Calculated properties

According to r2SCAN, La2CoNiSn4 [Amm2] (remark: metallic, and in good metals electrons carry most of the heat) has a bulk over shear modulus of 1.95, a longitudinal sound speed of 4.14 km/s, a transverse sound speed of 2.29 km/s, a mean sound speed of 2.55 km/s, a Debye temperature of 264 K and a minimum lattice thermal conductivity of 0.59 W/(m K). At the r2SCAN level, Zr3Rh4Ge4 [Immm] shows a volume of 16.5 Å³ per atom. According to r2SCAN, La3Pd4Sb4 [Immm] has a computed band gap of 0.00 eV. According to r2SCAN, VFe2Pt3 [P4/mmm] has a volume of 13.9 Å³ per atom.